DFT results

compound & space group & system & theory & remark & result \\
\hline
La,Ce-codoped polar orthorhombic (Pca2_1) HfO2 with La on 6.25% and Ce on 3.12% of the cation sites and compensating vacancies on 1.56% of the O sites & - & unstressed, one Hf29La2CeO63 SQS, uniform polarization inversion, SA-type oxygen displacement across the cation planes, Pbcm structure on the path & r2SCAN+rVV10 & this method missed its lab check; real films switch at far lower fields & intrinsic coercive field from the path's steepest slope (forward) 16.7 MV/cm; intrinsic coercive field from the path's steepest slope (backward) 16.8 MV/cm \\
a free-standing (010) film of 6 cation layers cut from polar orthorhombic (Pca21) HfO2 & - & polar axis c, with 1 NH3 taken up on each face per 26 Å² cell & r2SCAN+rVV10 & not checked against measurements; sensitive to the arrangement of H & magnitude of the difference between its faces' vacuum levels 0.01 eV; change in ionisation energy from the bare film (from the bulk band edge, mean of both faces) -2.06 eV \\
Ru(acac)3-based thermal ALD of ruthenium on ruthenium (0001) with NH3 as the reactant gas & - & doses: 10 Pa for 2 s then 100 Pa for 10 s, with 5 s purges, acac: acetylacetonate & a mean-field microkinetic model on RPBE//rev-vdW-DF2 (worse than guessing on published processes) & this model missed its lab check; the model has no sink for the precursor's carbon, so any that stays limits growth; no growth of Ru; that may be false, as this functional puts deposition too far uphill & net Ru growth per cycle (100 °C) 0.00 atoms/nm²; net Ru growth per cycle (200 °C) 0.00 atoms/nm²; net Ru growth per cycle (300 °C) 0.00 atoms/nm²; net Ru growth per cycle (400 °C) 0.00 atoms/nm² \\
CO adsorbate on the clean (111) surface of nickel & - & molecular adsorbate, areal density 1.20 nm⁻² & RPBE & - & shortest bond from adsorbate C to surface Ni 1.96 Å \\
3C-carborundum & - & Cr on the C site, net charge +1, 3 unpaired e⁻, Cr relaxes off-site to a V-Cr_i-like complex, 1E20 defects/cc, no scattering by free electrons or holes & HSE06 (partly with r2SCAN force constants) + T-matrix and Boltzmann transport & the same calculation in r2SCAN missed its lab check on dopants that give free carriers; the defect's scattering is probably a little low; leaves out scattering by the defect's spin or reorientation; may not be converged in the phonon mesh & lattice thermal conductivity at 200 K 253 W/(m K); lattice thermal conductivity at 400 K 148 W/(m K); lattice thermal conductivity at 600 K 109 W/(m K) \\
gaseous CCl2I & - & name: dichloroiodomethyl radical & ωB97X-D3(BJ) & - & harmonic wavenumber (mode 1 of 6 in ascending order) 196 cm-1; harmonic wavenumber (mode 2 of 6 in ascending order) 209 cm-1; harmonic wavenumber (mode 3 of 6 in ascending order) 239 cm-1; harmonic wavenumber (mode 4 of 6 in ascending order) 412 cm-1; harmonic wavenumber (mode 5 of 6 in ascending order) 877 cm-1; harmonic wavenumber (mode 6 of 6 in ascending order) 937 cm-1 \\
a-InGaZnO (In:Ga:Zn = 4:1:1) & - & In atom (neighbours O at 2.13, 2.14, 2.17, 2.27 and 2.34 Å; H at 1.85 Å; nearest metal In at 3.15 Å; 1.84 Å from the defect) at interstitial H (charge -1; as H on metal; nearest metals In at 1.8 Å, In at 1.9 Å, Zn at 3.1 Å, In at 3.3 Å and Ga at 3.3 Å) & r2SCAN ΔSCF & not checked against measurements; a learned potential made the glass; usually not the lowest form at this charge; without the cell's charged background, about 0.2 eV higher per unit of positive charge & core-level In 3d binding-energy shift (relative to its element's mean in the defect-free film) -0.04 eV \\
β-trisilicon tetranitride & - & As on the N site, 1×10²⁰ cm⁻³ neutral defects, As relaxed away from the ideal 6h N position & HSE06 (partly with r2SCAN force constants) + T-matrix and Boltzmann transport & the same calculation in r2SCAN missed its lab check; this method makes the pure crystal's conductivity far too high & mean phonon-defect scattering rate from the mass change alone (2 THz) 0.80 ns⁻¹; mean phonon-defect scattering rate from the mass change alone (3 THz) 11 ns⁻¹; mean phonon-defect scattering rate from the mass change alone (4 THz) 77 ns⁻¹; mean phonon-defect scattering rate from the mass change alone (6 THz) 110 ns⁻¹; mean phonon-defect scattering rate from the mass change alone (8 THz) 73 ns⁻¹; mean phonon-defect scattering rate from the mass change alone (12 THz) 58 ns⁻¹ \\
wurtzite AlN & P63mc & vacancy of Al, charge 0, spin 3/2, about C3v symmetry, nucleus: N with 3 Al at 1.86 Å, 3.36 Å from the atom with the most spin & r2SCAN on HSE06 geometries & in a test radical the isotropic part was over 25% off the all-electron value & isotropic ¹⁴N hyperfine coupling a 14.5 MHz; axial ¹⁴N hyperfine coupling b (A∥ = a + 2b) 8.61 MHz \\
surface reaction SiCl* + H* → HCl* + Si* on the Si-terminated NbSi2(10-12) surface & - & - & rev-vdW-DF2 & not checked against measurements & reaction energy (each species adsorbed separately) 1.57 eV \\
hydroxylated (111)-oriented slab of bixbyite In2O3 with 3.4 bridged OH groups per nm² & - & adsorbed product of the step O-H* + SiMe3(NMe2) → O-SiMe3* + HNMe2, adsorption density 0.56 nm⁻² & r2SCAN on r2SCAN+rVV10 geometries & the product may have lower forms & shift of the vacuum level by the adsorbate (relative to the adsorbate-free surface) 0.07 eV \\
clean Mo(110) surface after uptake of 10.7 Br atoms/nm² & - & removal of one surface atom as MoBr(g), cell area 0.84 nm² & rev-vdW-DF2//r2SCAN+rVV10 & not checked against measurements; an upper bound & removal energy (at the easiest site found, with any ligands taken from the surface) 6.27 eV \\